Calculated properties

Formula	Symmetry	System	Theory	Remark	Result	experiment
PtTeSe	P3m1	-	PBE+D3(BJ)	-	density 10.25 g/cm³; mean distance to the nearest neighbour 2.609 Å; lattice constant a 3.919 Å; lattice constant c 4.892 Å; mean distance from the Pt site to its 6 nearest neighbours 2.620 Å	-
GeSi3C3Sn	P3m1	-1.5% biaxial strain in the (0001) plane	PET-OMAD-S (machine-learned potential)	-	energy relative to the unstrained cell 5.128 meV/atom; mean in-plane stress, positive in tension -3.875 GPa	-
TaMo3Se8	P-6m2	-1.6% biaxial strain in the (0001) plane	GFN1-xTB (tight binding)	-	density of states within about 0.4 eV of the Fermi level 0.287 states/eV per atom; energy relative to the unstrained cell 5.048 meV/atom; mean in-plane stress, positive in tension -2.684 GPa	-
CsLuS2	P63/mmc	-1.5% biaxial strain in the (0001) plane	TPSS	-	calculated band gap 2.1 eV	-
WMo3S6Se2	Cm, #8	-	r2SCAN+rVV10	doubtful	mean electron effective mass 0.59 m_e	-
Cs4SeS4	P-43m, #215	-	r²SCAN	-	mean electron effective mass 2.38 m_e	-
Sb4AlP2As3	I-4m2	-	PET-OMat-S (machine-learned potential)	-	lowest optical phonon at the zone centre (negative if imaginary) -48.11 cm⁻¹	-
lithium barium arsenide (LiBaAs)	P-6m2, #187	+2.4% biaxial strain parallel to (0001)	r²SCAN	doubtful	lowest optical phonon at the zone centre (negative if imaginary) 77.68 cm⁻¹	-
hcp Co	P63/mmc	-	GGA-PBEsol	-	net magnetic moment 1.6 μB/atom	saturation moment per atom = 1.7 μB (0 K)
Pb6C5Ge	R3, #146	-	GGA-PBEsol	-	formation energy 1.3 eV/atom	-
Ni15Al4	P4/mmm	-	GGA-PBEsol	-	net magnetic moment 0.2 μB/atom	-
hafnium molybdenum zirconium telluride (HfMoZr2Te8)	-	atomically thin sheet	r²SCAN	doubtful	density of states within about 0.2 eV of the Fermi level 0.284 states/eV per atom	-